Relaxed structures from a DFT study of these cases:
- C on O's site with added H near the interface of amorphous HfO2 on amorphous In3GaZn2O8
- C on O's site near the interface of amorphous HfO2 on amorphous In3GaZn2O8

They can include metastable forms and reference structures, such as a clean host or a free molecule. Learned potentials proposed many of the starting structures, and made any amorphous part.

A periodic cell (CGa10HHf40In30O159Zn20, charge +7), relaxed in r2SCAN:
261
Lattice="11 0 0 0 11 0 0 0 26.6804" pbc="T T T"
In 1.709 9.262 0.298
O 4.346 5.726 0.376
O 5.08 10.966 0.549
Ga 0.828 4.088 0.733
O 3.451 8.257 0.792
In 9.628 1.816 0.929
O 10.524 5.403 0.94
Zn 4.988 1.839 1.029
O 0.393 7.797 1.183
O 6.931 5.265 1.436
Zn 6.879 7.358 1.395
O 8.831 7.311 1.53
O 7.442 9.599 1.489
In 9.602 9.369 1.823
O 0.548 2.645 1.915
O 1.913 5.042 2.043
In 4.829 9.498 2.016
O 0.707 10.209 1.979
In 1.854 0.964 2.052
In 3.607 6.503 2.118
Zn 7.19 0.384 2.153
In 8.829 5.296 2.291
O 3.527 2.186 2.399
Zn 5.83 4.05 2.392
Ga 0.692 6.452 2.44
O 9.222 0.431 2.5
O 6.266 2.172 2.555
O 9.067 3.224 2.689
O 5.38 7.59 2.782
O 3.166 10.457 3.042
Zn 2.933 3.787 3.274
O 2.089 7.271 3.434
O 4.536 4.969 3.537
O 5.856 10.624 3.599
Zn 4.426 0.958 3.737
O 10.488 5.849 3.708
In 1.567 9.234 3.715
Zn 7.767 2.285 3.808
In 10.89 3.48 3.869
O 10.206 9.061 3.906
O 7.826 5.804 4.149
O 0.774 1.344 4.156
In 10.043 0.161 4.488
In 5.731 6.508 4.556
O 1.786 3.855 4.905
In 9.294 7.329 4.855
O 8.08 0.636 4.977
O 3.86 1.753 5.422
O 6.972 3.07 5.41
In 6.673 9.975 5.409
O 7.077 7.971 5.514
O 9.668 3.698 5.564
Ga 7.974 4.672 5.663
O 3.93 7.045 5.85
O 1.878 9.412 5.785
In 1.7 1.808 5.987
Zn 5.171 3.41 6.148
In 2.591 5.434 6.084
O 6.255 5.32 6.327
O 10.79 0.548 6.51
O 9.924 8.481 6.515
Ga 3.374 8.658 6.527
O 4.735 9.936 6.498
In 7.678 1.585 6.827
O 9.013 5.931 6.787
Ga 4.371 0.708 6.892
Zn 0.33 9.694 6.9
Zn 6.487 7.045 7.2
O 3.717 4.101 7.259
O 7.395 10.575 7.346
In 10.463 4.414 7.44
O 1.026 5.875 7.356
O 5.675 1.843 7.554
O 2.746 0.869 7.762
O 0.884 2.82 7.767
Ga 9.302 7.437 7.831
O 8.98 2.661 7.978
O 2.793 8.458 8.39
In 10.573 1.298 8.5
O 7.691 7.871 8.587
O 5.371 6.743 8.749
Zn 2.424 2.739 8.926
Zn 1.486 6.871 8.902
O 0.428 10.312 8.873
In 4.796 4.666 8.97
In 6.923 9.848 9.18
O 10.43 7.596 9.279
In 2.624 10.403 9.284
O 9.796 4.855 9.497
Zn 5.511 1.529 9.562
O 4.823 10.638 9.665
O 4.127 2.806 9.838
In 8.278 3.358 9.854
O 6.7 4.696 9.908
O 3.235 5.785 9.906
In 4.066 7.702 10.005
Ga 10.409 9.291 10.02
O 7.277 1.502 10.199
O 8.771 10.042 10.206
In 6.967 6.753 10.253
O 9.915 1.947 10.44
Ga 10.288 6.122 10.743
O 2.09 0.633 10.785
O 1.611 3.18 10.809
O 5.98 8.645 10.785
O 1.09 6.815 10.894
O 3.191 9.023 11.381
In 2.155 5.017 11.516
O 8.696 6.868 11.487
In 8.613 0.643 11.578
Ga 4.863 10.044 11.597
In 3.408 1.968 11.75
O 10.962 9.373 11.824
In 10.912 2.932 11.995
Zn 0.949 0.073 12.197
O 10.807 5.01 12.214
O 5.119 0.773 12.282
O 8.215 3.826 12.334
O 3.733 3.862 12.485
O 5.675 6.374 12.516
In 1.56 8.056 12.601
O 10.398 1.058 12.944
Zn 7.61 5.736 12.886
In 9.154 8.493 12.922
O 7.894 10.228 12.977
C 7.42 3.202 13.143
O 7.458 1.937 13.236
Ga 4.409 5.291 13.279
O 2.617 6.249 13.333
O 2.375 0.802 13.487
O 5.129 9.649 13.534
O 10.789 7.325 13.661
O 0.956 3.49 13.874
O 6.64 3.945 13.852
Zn 5.866 7.875 13.855
O 7.75 7.359 14.013
Hf 6.365 0.224 14.14
Hf 0.23 5.434 14.262
Zn 3.344 10.229 14.334
H 4.275 2.108 14.398
O 2.287 8.594 14.545
Zn 9.695 0.434 14.759
Hf 1.149 1.731 14.891
O 4.992 1.858 15
O 4.328 5.22 15.114
O 9.49 5.115 15.161
O 7.999 0.144 15.417
O 0.421 10.757 15.36
Hf 3.126 6.986 15.465
O 10.286 2.185 15.558
O 4.936 7.908 15.606
Zn 8.21 6.557 15.688
Hf 5.728 3.881 15.907
O 1.368 5.923 15.903
O 5.736 10.734 16.102
O 2.424 2.314 16.243
O 2.977 10.664 16.221
O 7.385 2.658 16.312
O 6.774 5.421 16.466
Hf 9.225 3.571 16.555
Hf 1.284 9.648 16.788
Hf 4.264 1.004 17.007
O 7.681 7.862 17.017
Hf 5.818 8.873 17.178
Hf 7.749 0.795 17.322
O 2.509 7.837 17.28
O 10.751 8.118 17.349
O 4.621 3.24 17.375
O 0.144 4.079 17.524
O 9.484 10.659 17.699
Hf 0.855 6.454 17.908
Hf 2.004 3.266 17.965
O 8.731 4.793 18.067
O 9.189 2.102 18.195
O 5.945 1.186 18.347
Hf 7.071 5.997 18.439
O 5.329 7.387 18.442
Hf 9.032 8.755 18.374
O 4.476 9.929 18.426
O 7.205 9.949 18.461
O 1.238 10.64 18.483
O 3.304 1.761 18.707
O 2.252 5.098 18.782
O 0.841 2.125 19.126
Hf 10.446 0.547 19.299
O 5.966 4.727 19.306
Hf 5.228 2.924 19.529
Hf 10.076 3.701 19.472
O 10.721 5.837 19.53
O 8.338 7.188 19.538
Hf 3.677 8.144 19.489
O 1.539 7.628 19.677
O 10.045 9.43 19.989
Hf 5.912 10.688 20.059
Hf 2.476 0.645 20.206
O 6.831 2.38 20.522
O 8.634 4.519 20.618
O 9.792 1.963 20.699
O 3.642 6.549 20.714
O 2.682 9.669 20.749
O 4.509 0.996 20.759
Hf 1.562 5.717 20.767
O 5.05 9.025 20.885
O 0.589 0.158 21.042
O 0.461 3.974 21.067
O 4.271 3.66 21.171
Hf 9.3 6.318 21.2
Hf 0.681 9.036 21.251
O 7.382 10.591 21.331
O 2.267 1.907 21.774
O 0.141 6.955 21.875
Hf 7.537 3.443 22.009
O 8.054 7.583 22.127
Hf 0.258 2.107 22.168
Hf 4.432 5.46 22.294
O 6.435 5.157 22.398
O 2.277 5.602 22.619
Hf 4.153 2.126 22.712
Hf 3.896 9.1 22.662
Hf 8.212 9.502 22.696
O 10.231 9.367 22.81
O 1.962 8.539 22.85
O 8.879 5.297 23.037
O 4.188 0.001 23.141
O 6.218 2.328 23.242
O 8.958 2.566 23.267
O 4.816 7.347 23.293
O 4.059 4.015 23.668
O 0.591 0.658 23.752
O 0.473 3.244 23.84
Hf 7.268 6.553 23.829
Hf 1.37 6.853 23.911
O 7.27 8.614 24.283
O 8.618 10.892 24.267
O 3.227 1.805 24.599
Hf 9.745 4.185 24.562
Hf 7.53 1.668 24.69
Hf 10.509 10.224 24.729
O 6.128 0.168 24.944
O 10.939 5.884 24.929
O 3.729 9.158 24.88
O 5.752 5.774 25.018
O 2.809 6.273 25.113
Hf 4.125 0.079 25.296
Hf 1.194 1.871 25.303
O 0.594 8.477 25.277
O 8.05 3.476 25.473
O 8.432 6.208 25.477
Hf 3.861 4.299 25.638
Hf 4.494 7.356 25.632
Hf 7.283 9.855 26.085
O 10.859 0.534 26.235
O 10.604 3.108 26.199
O 9.294 9.133 26.226
O 2.178 3.487 26.322
Zn 6.777 4.646 26.301
O 5.306 3.145 26.382
Hf 10.031 7.108 26.369
O 2.395 0.294 26.553
O 6.026 8.281 26.576
O 7.912 0.934 26.674

A periodic cell (CGa10HHf40In30O159Zn20, charge +7), relaxed in r2SCAN:
261
Lattice="11 0 0 0 11 0 0 0 26.6804" pbc="T T T"
O 7.914 0.916 0.001
In 1.713 9.247 0.294
O 4.36 5.707 0.381
O 5.074 10.966 0.558
Ga 0.837 4.069 0.735
O 3.451 8.239 0.801
In 9.637 1.804 0.917
Zn 4.964 1.842 1.022
O 10.54 5.39 0.958
O 0.407 7.782 1.196
O 6.935 5.254 1.444
Zn 6.888 7.348 1.387
O 8.84 7.3 1.538
O 7.447 9.581 1.484
In 9.6 9.362 1.821
O 0.549 2.625 1.92
In 1.855 0.948 2.044
O 1.925 5.021 2.049
In 4.83 9.483 2.007
O 0.7 10.199 1.981
Zn 7.174 0.383 2.09
In 3.612 6.487 2.117
In 8.836 5.29 2.292
O 3.521 2.175 2.406
Zn 5.824 4.047 2.396
Ga 0.696 6.426 2.445
O 9.217 0.43 2.498
O 6.26 2.168 2.53
O 9.076 3.222 2.699
O 5.387 7.576 2.78
O 3.16 10.437 3.04
Zn 2.928 3.769 3.291
O 2.093 7.239 3.459
O 4.536 4.956 3.562
O 5.854 10.617 3.588
Zn 4.415 0.935 3.732
O 10.497 5.827 3.726
In 1.563 9.209 3.704
Zn 7.762 2.254 3.765
In 10.885 3.461 3.878
O 10.207 9.053 3.912
O 0.772 1.352 4.186
O 7.845 5.816 4.155
In 10.046 0.158 4.48
In 5.745 6.513 4.557
O 1.766 3.857 4.921
In 9.307 7.325 4.862
O 8.071 0.616 4.96
O 3.847 1.756 5.406
O 6.959 3.078 5.354
In 6.665 9.963 5.399
O 9.659 3.653 5.606
O 7.065 7.965 5.559
Ga 7.985 4.667 5.657
O 1.855 9.397 5.779
O 3.956 7.071 5.85
In 1.693 1.831 6.025
In 2.594 5.473 6.039
Zn 5.164 3.439 6.09
O 6.281 5.311 6.32
O 10.749 0.544 6.517
O 9.888 8.485 6.536
Ga 3.368 8.676 6.513
O 4.731 9.95 6.49
In 7.649 1.606 6.755
O 9.034 5.91 6.79
Ga 4.357 0.723 6.872
Zn 0.311 9.693 6.895
O 3.744 4.153 7.173
Zn 6.446 7.003 7.23
O 1.023 5.906 7.319
In 10.507 4.423 7.428
O 7.364 10.602 7.363
O 5.663 1.857 7.548
O 2.734 0.845 7.751
O 0.847 2.789 7.841
Ga 9.277 7.415 7.839
O 8.88 2.604 8.049
O 2.784 8.463 8.373
In 10.496 1.267 8.504
O 7.666 7.794 8.631
O 5.34 6.713 8.791
Zn 1.472 6.873 8.887
O 0.419 10.324 8.878
In 4.707 4.633 8.96
In 6.858 9.723 9.123
Zn 2.26 2.534 9.162
O 10.391 7.633 9.291
In 2.609 10.385 9.286
H 7.731 1.177 9.445
Zn 5.366 1.504 9.51
O 9.847 4.913 9.486
O 4.83 10.614 9.629
O 3.142 5.801 9.844
O 4.055 2.804 9.851
In 8.325 3.504 9.885
O 6.643 4.663 9.928
In 4.016 7.699 10.005
Ga 10.347 9.333 10.006
O 8.747 10.228 10.053
O 7.22 1.528 10.191
In 6.889 6.713 10.345
O 9.834 1.989 10.479
O 2.117 0.745 10.702
Ga 10.285 6.195 10.759
O 5.947 8.642 10.786
O 1.556 3.198 10.93
O 1.081 6.892 10.899
O 3.157 9.08 11.342
In 2.121 5.066 11.513
O 8.675 6.885 11.512
Ga 4.862 10.068 11.592
In 8.688 0.615 11.68
O 10.917 9.442 11.798
In 3.428 2.019 11.889
Zn 0.963 0.134 12.121
In 10.838 2.989 12.067
O 5.15 0.813 12.214
O 10.818 5.077 12.222
O 8.305 3.822 12.275
O 3.797 3.986 12.332
O 5.707 6.417 12.495
In 1.548 8.116 12.614
O 10.429 1.088 12.976
Zn 7.634 5.756 12.957
In 9.164 8.504 12.992
O 7.93 10.218 12.995
C 7.492 3.218 13.094
O 7.481 1.953 13.174
Ga 4.415 5.349 13.263
O 2.624 6.297 13.321
O 2.348 0.789 13.441
O 5.094 9.697 13.504
O 10.807 7.372 13.679
O 6.759 3.989 13.813
O 0.946 3.517 13.899
Zn 5.881 7.947 13.853
O 7.745 7.383 14.051
Hf 6.256 0.341 14.216
Hf 0.251 5.464 14.28
Zn 3.344 10.25 14.358
O 2.287 8.614 14.56
Zn 9.664 0.43 14.83
Hf 1.148 1.723 14.893
O 5.136 1.875 15.087
O 9.503 5.138 15.147
O 4.341 5.225 15.082
O 7.927 0.23 15.439
O 0.393 10.746 15.352
Hf 3.143 6.996 15.469
O 10.297 2.189 15.573
O 4.949 7.891 15.591
Zn 8.178 6.536 15.711
Hf 5.695 3.812 15.857
O 1.385 5.93 15.906
O 5.618 10.613 16.05
O 2.415 2.367 16.219
O 2.924 10.735 16.214
O 7.437 2.71 16.37
O 6.78 5.372 16.456
Hf 9.248 3.612 16.563
Hf 1.284 9.644 16.783
Hf 4.292 1.08 16.882
O 7.68 7.858 17.024
Hf 5.819 8.858 17.186
O 2.513 7.848 17.274
Hf 7.778 0.856 17.36
O 4.593 3.32 17.387
O 10.752 8.112 17.356
O 0.173 4.107 17.536
O 9.493 10.661 17.697
Hf 0.86 6.447 17.919
Hf 2.045 3.276 17.963
O 8.759 4.8 18.089
O 9.232 2.111 18.212
O 5.932 1.185 18.28
Hf 7.058 5.97 18.421
O 5.318 7.331 18.423
Hf 9.028 8.751 18.378
O 7.209 9.96 18.447
O 4.494 9.855 18.468
O 1.248 10.622 18.487
O 3.33 1.755 18.665
O 2.272 5.113 18.788
O 0.868 2.117 19.112
Hf 10.469 0.54 19.295
O 6.017 4.692 19.353
Hf 5.231 2.901 19.511
Hf 10.113 3.696 19.479
O 10.736 5.833 19.548
O 8.334 7.17 19.529
Hf 3.694 8.119 19.489
O 1.552 7.621 19.682
O 10.053 9.417 19.989
Hf 5.91 10.659 20.042
Hf 2.499 0.626 20.161
O 6.844 2.317 20.49
O 8.675 4.491 20.647
O 4.519 0.978 20.735
O 9.822 1.95 20.706
O 3.654 6.527 20.732
Hf 1.579 5.712 20.776
O 2.7 9.656 20.75
O 5.069 8.996 20.902
O 0.614 0.144 21.032
O 0.506 3.954 21.062
O 4.298 3.635 21.171
Hf 9.305 6.313 21.194
Hf 0.698 9.027 21.245
O 7.384 10.563 21.318
O 2.292 1.882 21.748
O 0.15 6.943 21.883
Hf 7.53 3.402 21.975
O 8.049 7.572 22.122
Hf 0.297 2.088 22.152
Hf 4.45 5.437 22.297
O 6.454 5.13 22.403
O 2.289 5.585 22.631
Hf 4.159 2.101 22.703
Hf 3.905 9.083 22.657
Hf 8.216 9.488 22.689
O 10.235 9.359 22.806
O 1.969 8.523 22.852
O 8.903 5.314 23.052
O 4.205 10.982 23.138
O 6.219 2.3 23.232
O 8.934 2.562 23.266
O 4.821 7.329 23.305
O 0.606 0.638 23.747
O 4.064 3.99 23.667
O 0.47 3.22 23.834
Hf 7.284 6.534 23.827
Hf 1.374 6.836 23.909
O 7.284 8.596 24.286
O 8.62 10.88 24.27
O 3.225 1.78 24.592
Hf 9.745 4.17 24.553
Hf 7.526 1.661 24.687
Hf 10.515 10.211 24.719
O 10.949 5.865 24.94
O 3.731 9.143 24.885
O 6.133 0.149 24.951
O 5.762 5.756 25.018
O 2.813 6.258 25.123
Hf 4.13 0.063 25.294
Hf 1.198 1.857 25.297
O 0.598 8.462 25.279
O 8.065 3.456 25.491
O 8.437 6.197 25.495
Hf 3.866 4.286 25.633
Hf 4.501 7.338 25.622
Hf 7.296 9.832 26.072
O 10.861 0.525 26.228
O 10.616 3.102 26.201
O 9.307 9.119 26.229
O 2.19 3.466 26.326
Zn 6.785 4.634 26.304
O 5.315 3.126 26.364
Hf 10.043 7.092 26.373
O 2.397 0.278 26.559
O 6.024 8.274 26.577

A periodic cell (CGa10HHf40In30O159Zn20, charge +7), relaxed in r2SCAN:
261
Lattice="11 0 0 0 11 0 0 0 26.6804" pbc="T T T"
In 1.699 9.25 0.311
O 4.332 5.704 0.353
O 5.081 10.938 0.526
Ga 0.809 4.071 0.741
O 3.45 8.237 0.777
In 9.602 1.796 0.938
O 10.514 5.393 0.93
Zn 5.016 1.817 1.034
O 0.366 7.79 1.175
O 6.928 5.234 1.438
Zn 6.861 7.332 1.393
O 8.809 7.289 1.49
O 7.442 9.6 1.483
In 9.603 9.341 1.835
O 0.542 2.619 1.914
O 1.907 5.022 2.047
In 4.83 9.482 2.013
O 0.716 10.19 2.001
In 1.855 0.952 2.09
In 3.62 6.477 2.115
Zn 7.2 0.34 2.247
In 8.829 5.294 2.308
O 3.544 2.166 2.413
Zn 5.851 4.032 2.445
Ga 0.694 6.446 2.436
O 9.227 0.408 2.516
O 6.291 2.151 2.558
O 9.077 3.218 2.704
O 5.384 7.573 2.789
O 3.175 10.438 3.048
Zn 2.945 3.77 3.289
O 2.097 7.265 3.409
O 4.544 4.964 3.551
O 5.856 10.594 3.626
O 10.489 5.851 3.707
In 1.58 9.218 3.747
Zn 4.418 0.927 3.771
Zn 7.784 2.286 3.833
In 10.904 3.465 3.884
O 10.203 9.043 3.923
O 0.788 1.336 4.186
O 7.832 5.798 4.165
In 10.057 0.144 4.52
In 5.736 6.519 4.604
O 1.795 3.843 4.919
In 9.306 7.32 4.908
O 8.086 0.62 4.995
O 6.991 3.066 5.431
O 3.872 1.731 5.452
In 6.679 9.955 5.452
O 9.69 3.692 5.585
O 7.098 7.957 5.564
Ga 7.996 4.671 5.689
O 1.892 9.386 5.811
O 3.93 7.053 5.85
In 1.719 1.802 6.039
In 2.604 5.432 6.091
Zn 5.198 3.401 6.171
O 6.293 5.329 6.358
O 10.812 0.531 6.538
O 4.754 9.935 6.524
O 9.937 8.476 6.565
Ga 3.394 8.655 6.579
O 9.053 5.925 6.804
Ga 4.38 0.702 6.941
In 7.685 1.568 6.85
Zn 0.36 9.676 6.947
O 3.763 4.127 7.235
Zn 6.569 7.013 7.296
O 1.054 5.865 7.38
O 7.426 10.557 7.383
In 10.503 4.398 7.465
O 5.692 1.837 7.588
O 2.751 0.835 7.79
O 0.913 2.799 7.844
Ga 9.349 7.411 7.89
O 9.004 2.632 7.989
O 2.828 8.466 8.433
In 10.584 1.27 8.535
O 7.758 7.819 8.696
O 5.408 6.766 8.821
Zn 1.581 6.825 8.946
O 0.443 10.299 8.922
In 4.787 4.684 8.969
Zn 2.372 2.644 9.112
In 6.99 9.834 9.223
O 10.545 7.581 9.294
In 2.64 10.406 9.365
O 9.831 4.842 9.511
Zn 5.518 1.557 9.61
O 4.812 10.685 9.72
In 8.283 3.341 9.843
O 6.715 4.683 9.845
O 4.132 2.831 9.893
O 3.228 5.838 9.899
In 4.124 7.738 10.074
Ga 10.439 9.259 10.071
O 7.303 1.45 10.228
O 8.817 10.034 10.293
In 6.952 6.713 10.428
O 9.954 1.971 10.473
O 2.051 0.811 10.725
Ga 10.358 6.118 10.731
O 6.049 8.728 10.803
O 1.684 3.351 10.946
O 1.122 6.777 11.012
O 3.175 9.082 11.39
O 8.799 6.967 11.474
In 8.675 0.665 11.628
Ga 4.889 10.083 11.614
In 2.369 5.135 11.665
In 3.411 2.029 11.879
O 0 9.394 11.873
In 10.98 2.994 12.011
Zn 0.947 0.124 12.157
O 8.015 3.81 12.162
O 10.538 5.033 12.328
O 5.56 6.533 12.287
O 5.095 0.826 12.358
O 3.881 3.949 12.504
In 1.486 8.064 12.7
O 10.446 1.159 13.017
C 7.316 3.214 13.047
Zn 8.595 5.624 12.996
In 9.164 8.52 13.006
Ga 5.044 5.071 13.216
O 8.16 10.355 13.227
O 7.443 1.973 13.258
O 2.344 0.756 13.465
O 5.239 9.632 13.466
O 2.223 6.171 13.568
O 6.545 3.95 13.796
O 10.711 7.304 13.81
Zn 5.943 7.819 13.805
O 0.909 3.436 13.965
H 9.436 3.467 14.034
O 7.818 7.172 14.035
Hf 6.186 0.378 14.222
Hf 0.324 5.409 14.426
Zn 3.429 10.203 14.394
O 9.302 4.309 14.489
O 2.342 8.603 14.559
Zn 9.441 0.327 14.753
Hf 1.098 1.559 14.922
O 4.616 5.309 15.009
O 5.179 1.994 15.196
O 0.167 10.641 15.331
Hf 3.158 6.903 15.414
O 7.711 0.235 15.626
O 4.939 7.881 15.561
O 10.221 2.115 15.675
Zn 8.385 6.715 15.825
O 5.186 10.607 15.868
Hf 5.794 3.866 15.962
O 1.633 5.631 16.042
O 2.625 10.966 16.116
O 2.338 2.466 16.2
O 10.067 5.78 16.239
O 7.498 2.775 16.401
Hf 9.357 3.634 16.534
O 7.211 5.269 16.729
Hf 4.126 1.206 16.818
Hf 1.189 9.636 16.766
O 7.519 8.002 17.008
Hf 5.67 9.022 17.094
O 2.354 7.862 17.195
O 4.51 3.485 17.386
O 10.629 8.233 17.388
Hf 7.73 1.016 17.468
O 0.064 4.036 17.684
Hf 0.611 6.389 17.724
O 9.39 10.78 17.796
Hf 2.031 3.358 17.941
O 5.814 1.259 18.18
O 9.165 2.32 18.283
O 5.121 7.43 18.311
Hf 6.733 6.249 18.443
Hf 8.917 8.852 18.374
O 4.328 9.934 18.414
O 7.072 10.045 18.441
O 1.173 10.624 18.494
O 3.286 1.86 18.66
O 2.124 5.185 18.778
O 0.879 2.118 19.169
O 5.962 4.771 19.327
Hf 10.45 0.538 19.355
O 8.252 7.145 19.425
Hf 3.485 8.211 19.438
Hf 5.18 2.946 19.491
O 10.618 5.806 19.481
Hf 10.244 3.63 19.625
O 1.42 7.709 19.702
O 9.929 9.459 20.024
Hf 5.827 10.669 20.048
Hf 2.451 0.681 20.146
O 6.814 2.352 20.418
O 8.596 4.477 20.424
O 4.469 1.032 20.702
Hf 1.518 5.809 20.716
O 3.583 6.592 20.655
O 2.645 9.702 20.746
O 9.81 1.938 20.782
O 4.994 9.009 20.834
O 0.583 0.14 21.059
O 4.237 3.663 21.131
Hf 9.235 6.283 21.133
O 0.497 3.987 21.155
Hf 0.63 9.037 21.254
O 7.286 10.57 21.335
O 2.26 1.887 21.767
O 0.053 6.947 21.841
Hf 7.537 3.424 21.934
O 8.014 7.57 22.062
Hf 0.286 2.061 22.246
Hf 4.392 5.466 22.236
O 6.409 5.132 22.339
O 2.261 5.633 22.567
Hf 3.869 9.089 22.633
Hf 4.139 2.126 22.695
Hf 8.177 9.487 22.677
O 1.932 8.52 22.821
O 10.197 9.352 22.823
O 8.851 5.224 22.925
O 4.169 10.995 23.107
O 6.214 2.323 23.163
O 4.808 7.329 23.244
O 8.93 2.561 23.255
O 4.044 4.024 23.631
O 0.596 0.628 23.779
Hf 7.238 6.528 23.78
O 0.464 3.218 23.877
Hf 1.356 6.836 23.9
O 8.595 10.881 24.246
O 7.251 8.588 24.255
O 3.219 1.806 24.587
Hf 9.706 4.182 24.554
Hf 7.509 1.665 24.659
Hf 10.475 10.196 24.741
O 3.729 9.142 24.848
O 6.108 0.166 24.915
O 10.933 5.858 24.908
O 5.753 5.769 25.002
O 2.804 6.261 25.086
Hf 4.11 0.068 25.276
Hf 1.179 1.845 25.347
O 0.58 8.457 25.275
O 8.454 6.161 25.383
O 8.014 3.473 25.451
Hf 3.839 4.275 25.613
Hf 4.488 7.344 25.622
Hf 7.262 9.863 26.086
O 10.567 3.09 26.203
O 9.265 9.11 26.207
O 10.839 0.502 26.252
O 2.159 3.477 26.321
Zn 6.735 4.619 26.306
O 5.282 3.112 26.351
Hf 10.015 7.089 26.352
O 2.388 0.28 26.545
O 7.906 0.926 26.636
O 6.023 8.266 26.569
